First-principles data

Compound; Symmetry; Case; Method; Remark; Result
Ca₃AlN₃; P2₁/c; Al-on-N antisite, 4e (0.34, 0.07, 0.68); r2SCAN with HSE06 band edges; -; emission FWHM at 300 K for electron capture in charge state +4 0.49 eV
Ag2InGaTe2Se2; C2; (110) surface, ending in Se over Ga, from the bulk band edges; r2SCAN+rVV10; -; ionisation energy 5.5 eV
Ba2SnS4; P21/c; (010) surface, ending in S over S, from the bulk band edges; HSE06 hybrid DFT; -; E_vac − E_CBM 3.3 eV
Tm₅Si₂Sb₂; Cmce; neutral vacant Si site, Si-rich conditions; r2SCAN meta-GGA; -; unrelaxed defect formation energy 3.57 eV
CoTiTe₄; P2/m; -; r2SCAN+rVV10; -; "E_exf 20.9 meV Å⁻²; exfoliation energy E_exf 83 meV/atom; Fermi-level DOS of the isolated layer 0.36 per eV per atom; Φ_monolayer 5.01 eV; monolayer thickness excluding van der Waals radii 3.41 Å"
(010)-oriented ScInTe₃ surface; Cmc2₁; outermost layer Te, subsurface Te and In, from the bulk band edges; r2SCAN+rVV10; -; ionisation energy 5.4 eV
(111)-oriented Co₂₁Ge₂B₆ surface; Fm3̄m; outermost layer Co, subsurface 7 Co; r2SCAN meta-GGA; -; workfunction 5.0 eV
zinc metagermanate ilmenite; -; substitutional Er on the Zn site; r2SCAN with HSE06 band edges; 4f levels left out; "donor level (+/0) above Ev 4.40 eV; donor level (+/0) below Ec 0.02 eV"